Computed values

## orthorhombic Cu2SiSe3 (Imm2, #44), under 2 GPa pressure
HSEsol results
volume: 20 Å³/atom

## Cd4HgS3Te2 (R3m)
DFT (LDA) results
volume: 28 Å³/atom